First-principles data

Formula, Space group, Case, Method, Remark, Result
CHfNW, P4/mmm, -, optB88-vdW, without LO-TO splitting, highest phonon wavenumber at q = 0 (without LO–TO splitting) 582 1/cm
MnTe, Fm-3m, -, HSE06, -, magnetic moment per atom 2.40 μB per atom
Cd₂Si₂Y, P-3m1, -, r²SCAN, doubtful: it includes the strain energy of another functional's geometry, formation energy per atom -0.22 eV per atom
I₂Mg, -, 2D form, PBE+D2, -, calculated E_g (direct) 4.114 eV
β-MgPd₃, Pm-3m, -, PBE, -, calculated density 9.138 g cm⁻³; ⟨d_NN⟩ 2.805 Å; a 3.967 Å; Pd-site bond length averaged over the 12 nearest neighbours 2.805 Å
AlGa₅Sb₆, P3m1, under 4.5 GPa, r²SCAN, -, m_e* 0.11 m_e
YSc6InN8, Pmm2, -, MACE-MPA-0 (machine-learned potential), -, formation energy per atom -1.62 eV per atom
C₃NbZr₂, P-3m1, -, PBE, -, atomic volume 12.4 Å^3/atom